- a free-standing (111) film of 6 cation layers cut from polar orthorhombic (Pca21) HfO2, polar axis c, with 1 × (OH⁻ added on the positive face and H⁺ added on the negative face) per 45 Å² cell: r2SCAN+rVV10 (remark: not checked against measurements; sensitive to the arrangement of H; the k-mesh can miss a band edge) ionization energy at the positive polar face 6.52 eV, ionization potential of the negatively polarized surface 5.96 eV, electron affinity χ of the positively poled surface 2.12 eV, electron affinity (negative polarization face) 1.56 eV, computed band gap Eg (counting any surface states) 4.4 eV
- a free-standing (111) film of 10 cation layers cut from polar orthorhombic (Pca21) Hf0.5Zr0.5O2, polar axis c, Hf and Zr in alternate planes, bare: r2SCAN+rVV10 (remark: the same calculation in HSE06 missed its lab check; the k-mesh can miss a band edge) bulk-referenced ionization potential of the positively polarized surface 5.33 eV, bulk-referenced ionization potential of the negatively polarized surface 9.28 eV